{"compound": "gaseous WF3Cl⁻", "system": "doublet, anion of: chlorotrifluorotungsten", "method": "PBE0-D3(BJ)//ωB97X-D3(BJ)", "electronic energy of the S = 3/2 state relative to the S = 1/2 state [eV]": -0.01}
{"compound": "gaseous Ta(NEt2)3⁻", "system": "doublet, anion of: tris(diethylamido)tantalum", "method": "ωB97M-V//ωB97X-D3(BJ)", "remark": "more diffuse functions might bind the anion more; the ion is at best metastable", "electronic energy of the S = 3/2 state relative to the S = 1/2 state [eV]": 0.33}
{"compound": "gaseous OsOF4⁻", "system": "doublet, anion of: tetrafluorooxoosmium", "method": "r²SCAN-D4//ωB97X-D3(BJ)", "electronic energy of the S = 3/2 state relative to the S = 1/2 state [eV]": 0.01}
{"compound": "gaseous Fe(CO)3(CNMe)⁺", "system": "doublet, cation of: tricarbonyl(methyl isocyanide)iron", "method": "PBE0-D3(BJ)//ωB97X-D3(BJ)", "remark": "a ground state's spin is unsure", "electronic energy of the S = 3/2 state relative to the S = 1/2 state [eV]": 0.16}